- β-Si3N4, Hf_Si-O_i associate, overall spin moment 0 μB when the defect charge is 0, 1 μB when it is -1: DFT (r2SCAN) (remark: a lower electronic state was found; one charge is never the lowest (negative U); one vibration describes it poorly; such values missed their lab check) HR factor, q = 0, starting at the q = -1 geometry 47, effective vibrational energy ħΩ of the charge 0 state along the 0/-1 configuration coordinate 39 meV, HR factor, q = -1, starting at the q = 0 geometry 63, effective vibrational energy ħΩ of the charge -1 state along the 0/-1 configuration coordinate 47 meV
- CF adsorbed on Si(100)-(2×1), with one OH and one H on each dimer, and every OH on the same side of the row, coverage 0.85 per nm², intact: r2SCAN+rVV10 (remark: the surface is metastable, as it has a lower form; at best metastable, as a reacted form is lower in r2SCAN+rVV10) surface deformation energy 1.32 eV, adsorbate distortion energy 0.11 eV, E_int between the deformed adsorbate and surface -2.55 eV, E_ads,nl (nonlocal dispersion part of the adsorption energy) -0.17 eV, change in zero-point energy upon adsorption 0.07 eV, highest harmonic ν̃ of the adsorbate 1022 cm^-1
- diamond-cubic Ge, C_Ge-Si_Ge associate, at the measured lattice, charge 0, C3v symmetry, local vibrational mode: the 3rd highest of 4, 2-fold degenerate: DFT (r2SCAN) ν_harm 351 cm^-1, vibrational wavenumber in the harmonic approximation using a cell with 64 sites and a single k point 359 cm^-1, harmonic frequency with ¹³C substituted for ¹²C at the defect C atom 351 cm^-1, harmonic frequency with the defect's ²⁸Si replaced by ³⁰Si 343 cm^-1
- 2H-WS2:V (P63/mmc, [V] = 5.7×10²⁰ cm⁻³, 3.12% of W sites), layered crystal in bulk form, neutral dopant superlattice, r2SCAN+rVV10 cell parameters of the undoped host, SOC excluded: TASK on r2SCAN+rVV10 geometries (remark: not checked against measurements) hole–dopant scattering potential (rms matrix element × cell volume) for states 0.57 Å⁻¹ apart and 0.52 eV from the band edge 100 eV Å³
- cubic AlSb (F-43m), stretched along [111], otherwise unconstrained: DFT (r2SCAN) (remark: this method missed its lab check) ideal tensile strength (first maximum of the true stress) 11.1 GPa, normalised ideal strength σid/E 0.111
- (Sr, Ti)-codoped w-GaN with Sr on 4.17% and Ti on 4.17% of cation sites, σ = 0, Ga44Sr2Ti2N48 SQS (one configuration), homogeneous P reversal, wurtzite → h-BN-like → inverted wurtzite: HSE06 on r2SCAN+rVV10 geometries (remark: not checked against measurements) transition-state energy for polarization switching, relative to the initial polar state 444.3 meV per formula unit
- wurtzite Al0.86Sc0.14N(0001) capacitor with shorted MoSi2(110) electrodes, 8 cation planes thick, ordered alloy with zigzag chains of the rarer cation, tetragonal MoSi2 strained to fit the film, abrupt single-domain model: PBEsol on r2SCAN+rVV10 geometries (remark: the same calculation in r2SCAN+rVV10 missed its lab check; the electrode is strained by up to 7.5%; an electrode reconstructed; includes any change in the interface's bonding) n-type Schottky barrier for P away from the electrode relative to P toward it -0.24 eV
- ZrCl4 on clean amorphous Al2O3, intact molecule, surface coverage 0.90 nm^-2: HSE06-D3//r2SCAN+rVV10 (remark: not checked against measurements; one small patch, and a learned potential made the glass; at best metastable, as a reacted form is lower in r2SCAN+rVV10) adsorption energy, negative when adsorption is favourable -3.28 eV
- Si2Cl6/a-HfO2 (6.7 F nm⁻²), intact molecule, surface coverage 0.84 nm^-2: r2SCAN+rVV10 (remark: not checked against measurements; one small patch, and a learned potential made the glass; the surface is metastable, as it has a lower form; at best metastable, as a reacted form is lower in r2SCAN+rVV10) adsorption energy, negative when adsorption is favourable -1.09 eV
- pristine ruthenium (0001) substrate, surface Ru atom (bonded to 9 Ru, and to 2 C of the adsorbate; 0.1 Å above the adsorbate-free surface's top heavy atom; one of 2 alike) beside intact adsorbed CpH, areal coverage of 0.99 per square nanometer: RPBE ΔSCF on r2SCAN+rVV10 geometries (remark: its lab check passed, but had no case like this) EB(Ru 3d5/2) (EF = 0, calibrated to one experimental line) 279.74 eV, ruthenium 3d5/2 core-electron binding energy shift (ΔCEBE) from the same level in the substrate -0.26 eV
- zinc-blende ZnTe, Rh_Zn: r2SCAN+rVV10 with HSE06 band edges (remark: spin-orbit coupling matters here, and is left out; less sure for a partly filled d or f shell; a charge may not be stable) (1−/2−) double acceptor level above the valence band 2.24 eV, (1−/2−) double acceptor level below the conduction band 0.09 eV
- rutile TiO2 (P42/mnm), Ga on Ti's site next to interstitial H, charge -1, spin 1/2, about C1 symmetry, nucleus: O with 3 Ti at 1.88 to 2.04 Å, 2.04 Å from the atom with the most spin: PBEsol on HSE06 geometries isotropic ¹⁷O HFCC 3.57 MHz, anisotropic ¹⁷O hyperfine coupling constant b (A∥ = a + 2b) -1.62 MHz, ¹⁷O quadrupolar coupling constant CQ 1.07 MHz, integrated spin magnetization in the atom's Voronoi volume 0.010 electrons